{"formula": "CHOH_ads → HCO_ads + H_ads on silicon-terminated NiSi₂(111)", "xc": "r²SCAN+rVV10//rev-vdW-DF2", "remark": "the same calculation in rev-vdW-DF2 missed its lab check", "transition-state energy relative to the adsorbed reactant [eV]": 0.46}
{"formula": "methylated amorphous SiO2 (a model of SiOCH), with 2.8 Si-CH3 and 1.4 OH per nm², carrying the product of O-H* + Ru(dmbd)(CO)3 → O-Ru(CO)3(dmbd·H)*", "case": "reaction Ru(CO)3(dmbd·H)* + H2 → Ru(CO)2(dmbd·H)(H2)* + CO, 1.45 nm² cell, gas at 10 Pa", "xc": "transition-state theory on optB88-vdW//r²SCAN+rVV10", "remark": "not checked against measurements; one patch of a glass that a learned potential made; the ligand could probably leave far faster unaided; the saddle may be that of another motion; the slab may have a lower form; with estimated vibrations", "common logarithm of the forward reaction rate coefficient (per second, from the adsorbed state) at 250 °C": -1.9}
{"formula": "decomposition of adsorbed SiH₂OC(CH₃)(CHC(CH₃)(O)) to adsorbed acetylacetonate and adsorbed SiH₂ on the silicon-terminated (011) surface of PtSi (indexed with b < a < c)", "case": "acac: acetylacetonate", "xc": "rev-vdW-DF2", "remark": "this method missed its lab check; a much lower path may exist", "transition-state energy relative to the adsorbed reactant [eV]": 1.24}
{"formula": "gaseous CClI3", "case": "name: chlorotriiodomethane", "xc": "binary-encounter-Bethe (BEB) theory on Hartree-Fock orbitals with an ωB97M-V threshold", "remark": "not checked against measurements", "electron-impact ionisation rate coefficient for Maxwellian electrons at kT = 2 eV [m³/s]": 9e-16, "electron-impact ionisation rate coefficient for Maxwellian electrons at kT = 3 eV [m³/s]": 6.6e-15, "electron-impact ionisation rate coefficient for Maxwellian electrons at kT = 5 eV [m³/s]": 3.8e-14, "electron-impact ionisation rate coefficient for Maxwellian electrons at kT = 10 eV [m³/s]": 1.7e-13}
{"formula": "Cl⁺ fragment ion production via e⁻ + GaCl₂(PH₃) → GaCl(PH₃) + Cl⁺ + 2e⁻ in the gas phase", "xc": "r²SCAN-D4//ωB97X-D3(BJ)", "remark": "not checked against measurements", "0 K thermochemical threshold energy [eV]": 15.62}
{"formula": "elementary step CCHCHCHC* + * → CHCHCHC* + C* on Ru(0001)", "xc": "harmonic transition-state theory on optB88-vdW//rev-vdW-DF2", "remark": "the same calculation in rev-vdW-DF2 missed its lab check on barriers", "log10 k_fwd (s⁻¹) at 200 °C": -4.0, "log10 k_fwd (s⁻¹) at 300 °C": -1.0, "log10 k_fwd (s⁻¹) at 400 °C": 1.1, "log10 of the site-normalized backward rate constant in s⁻¹ at unit coverages, 300 °C": 1.7}
{"formula": "reaction cyclo[CH(SiI)CHCHCHCH]* → cyclo[CH(Si)CHCHCHCH]* + I* on Si-terminated hexagonal MoSi2(10-11)", "xc": "rev-vdW-DF2", "remark": "this method missed its lab check", "transition-state energy relative to the adsorbed reactant [eV]": 0.48}
{"formula": "hexafluoroacetylacetone (enol) adsorbed on fluorinated monoclinic HfO2(001), with 7.6 bridging F per nm²", "case": "coverage 0.95 per nm², intact", "xc": "ωB97M-V//r²SCAN+rVV10", "remark": "not checked against measurements; one of several forms of this termination; the surface is metastable, as it has a lower form; at best metastable, as a reacted form is lower in r2SCAN+rVV10", "adsorption energy, defined as E(adsorbate/surface) − E(surface) − E(free adsorbate) [eV]": -1.58}
{"formula": "the gas-phase reaction ZnCl(NiPr2) → ZnCl + NiPr2", "xc": "ωB97M(2)//PBE0-D3(BJ)", "remark": "not checked against measurements", "bond dissociation energy at 298 K (as an enthalpy) [kJ mol⁻¹]": 304.5}
{"formula": "the reaction CH3CHCH* → CH3CCH* + H* on N/Ti-terminated TiN(100)", "xc": "RPBE//rev-vdW-DF2", "transition-state energy relative to the adsorbed reactant [eV]": 1.72}
{"formula": "single gas-phase pair of neutral Cs and Pt atoms", "case": "lowest electronic state found, head-on collision, by centre-of-mass energy", "xc": "scalar-relativistic r²SCAN", "remark": "not checked against measurements; lacks spin-orbit coupling, which matters here", "internuclear separation at closest approach for E = 1 eV [Å]": 1.949, "internuclear separation at closest approach for E = 3 eV [Å]": 1.875, "internuclear separation at closest approach for E = 10 eV [Å]": 1.722, "internuclear separation at closest approach for E = 30 eV [Å]": 1.524, "internuclear separation at closest approach for E = 100 eV [Å]": 1.268}
{"formula": "β-Si₃N₄(0001) surface terminated with 6.0 NH₂ and 6.0 NH per nm²", "case": "band of the twist of CH2 bonded to C and Si (mixed with the rock of CH3 bonded to C; the lower in wavenumber of 2 such; one mode per cell) at the reacting site after the step N-H* + Si(nPr)Cl3 → N-Si(nPr)Cl2* + HCl, 1.5 nm² cell", "xc": "r²SCAN+rVV10", "remark": "the product may have lower forms", "weight of the assigned motion in the band [%]": 42}
{"formula": "bare Cu(111)", "case": "(cyclopentadienyl)tris(dimethylamido)hafnium adsorbed on a full inhibitor layer of pivalic acid (bound by tBuCOOH → C5H9O2* + ½ H2; 3.4 per nm²), less one molecule per cell,, 1.48 nm² cell", "xc": "r²SCAN+rVV10", "remark": "the inhibitors move aside, over an unknown barrier", "d(C_ads–Cu_surf), shortest [Å]": 2.66, "vertical position of the precursor's Hf atom relative to the topmost non-hydrogen atom of the unperturbed layer, positive above [Å]": 0.2, "sum of the Bader net atomic charges over the adsorbed molecule [e]": 0.08}
{"formula": "layered hexagonal (held flat) GaN with In on 16.7% of the cation sites", "case": "stress-free, one quasi-random Ga40In8N48 cell", "xc": "LDA", "remark": "not checked against measurements", "a-axis lattice constant [Å]": 3.343, "c-axis lattice constant [Å]": 4.744}
{"formula": "B4 ZnO", "case": "Cu_Zn-V_Zn, charge +1, spin 2, about C1 symmetry, nucleus: Zn with 4 O at 1.94 to 2.01 Å, 4.55 Å from the atom with the most spin", "xc": "HSE06", "remark": "the ground state is unsure; sensitive to the k-mesh; the isotropic part lacks core polarization", "smallest-magnitude principal value of the ⁶⁷Zn hyperfine tensor [MHz]": -4.45, "principal component of A(⁶⁷Zn) with the second-largest absolute value [MHz]": -4.73, "largest-magnitude principal value of the ⁶⁷Zn hyperfine tensor [MHz]": -6.05}
{"formula": "bare W(110)", "case": "MoOCl4 adsorbed on a full inhibitor layer of bis(dimethylamino)dimethylsilane (bound by SiMe2(NMe2)2 → SiC4H12N* + C2H6N*; 1.3 per nm²), less one molecule per cell,, 1.48 nm² cell, gas at 10 Pa", "xc": "transition-state theory on optB88-vdW//r²SCAN+rVV10", "remark": "not checked against measurements; its electronic state is in doubt; with estimated vibrations", "log10 of the equilibrium fractional coverage by the intact molecule at 400 °C, ignoring reactions": 0.0}
{"formula": "wurtzite GaN", "case": "Si_Ga, charge +1, no free-carrier scattering, 1e20 defects/cm³, averaged over directions", "xc": "PBEsol (partly with r²SCAN force constants) + T-matrix and Boltzmann transport", "remark": "the same calculation in r2SCAN missed its lab check on dopants that give free carriers; the defect's scattering is probably a little low", "phonon thermal conductivity at 300 K with mean free paths limited to 20 nm by boundary scattering [W/(m·K)]": 17.2, "phonon thermal conductivity at 300 K with mean free paths limited to 100 nm by boundary scattering [W/(m·K)]": 40.8, "phonon thermal conductivity at 300 K with mean free paths limited to 1000 nm by boundary scattering [W/(m·K)]": 86.5}
{"formula": "transition state of the gas-phase abstraction Ir(MeCp)(cod) + CH3 → Ir(cyclo[C(CH2)CHCHCHCH])(cod) + CH4", "case": "doublet path; cod: 1,5-cyclooctadiene", "xc": "ωB97X-D3(BJ)", "length of the C-H bond being cleaved [Å]": 1.30, "MBO of the breaking C–H bond": 0.55, "C···H separation in the nascent bond [Å]": 1.39, "Mayer bond order between the bond-forming C and H atoms": 0.50}
{"formula": "decomposition of adsorbed CH₃C(CH₂)(CH₃)N to adsorbed CH₃C(CH₃)N and adsorbed CH₂ on the Mo(110) surface", "xc": "r²SCAN+rVV10//rev-vdW-DF2", "remark": "not checked against measurements", "ΔE of reaction with adsorbates at infinite separation [eV]": -0.28}
{"formula": "ScF₃(100) (6-fold coordinated site)", "case": "reaction Sc* + 3 F* + 2 SiCl4(g) → Sc vacancy + ScFCl2(g) + 2 SiFCl3(g) at a top Sc atom (originally bonded to 6 F), 1.62 nm² cell", "xc": "HSE06-D3(BJ)//r²SCAN+rVV10", "remark": "r2SCAN+rVV10 missed its lab check on which materials etch; includes a rearrangement of the surface; the vacancy's form may be peculiar to r2SCAN+rVV10", "overall reaction energy, normalised to the number of atoms removed [eV]": 4.34}
{"formula": "reaction Al(EtCp)(CH3)2* → Al(CH3)2* + (EtCp)* on Al-terminated RuAl(100)", "xc": "r²SCAN+rVV10//rev-vdW-DF2", "remark": "the same calculation in rev-vdW-DF2 missed its lab check", "transition-state energy relative to the adsorbed reactant [eV]": 0.58, "E_TS relative to the gas-phase reactant [eV]": -1.16}
{"formula": "non-crystalline Ga-Zn oxide of metal composition Ga:Zn = 5:1", "case": "O atom (bonded to 3 Ga; 3.90 Å from the defect) at an O vacancy (charge +2; the missing O was bonded to 4 Ga; nearest metals Ga at 1.9 Å, Ga at 2.1 Å, Ga at 2.2 Å, Ga at 2.4 Å and Ga at 3.6 Å)", "xc": "r2SCAN", "remark": "such values missed their lab check; a learned potential made the glass", "¹⁷O quadrupole coupling constant (C_Q) [MHz]": 5.85, "EFG asymmetry parameter η": 0.76}
{"formula": "the aqueous cleavage of the Si-O bond of Si(OH)3-OHf(OH)3 (a cluster model of a silicate of Hf) by water", "case": "3 further explicit waters, in pure water, an alternative to the lowest path found, associative path", "xc": "LC-ωPBE-D3(BJ)/SMD//B3LYP-D4", "remark": "this method missed its lab check; the metal has fewer neighbors than in many solids, so may react far more easily than its film; the metal may hold too few waters; forms with a further bridge, which can be much lower, were left out", "ΔG‡ at 25 °C (maximum rise in G from the reactants or any prior minimum) [kJ mol⁻¹]": 88.4}
{"formula": "atomic Cl adsorbed on Si(111), with one F on each top Si atom", "case": "coverage 0.87 per nm²", "xc": "ωB97M-V//r²SCAN+rVV10", "remark": "not checked against measurements; an idealized termination; a bond of the surface opens", "adsorption energy, defined as E(adsorbate/surface) − E(surface) − E(free adsorbate) [eV]": -1.48, "adsorption energy relative to ½ Cl₂ [eV]": -0.23}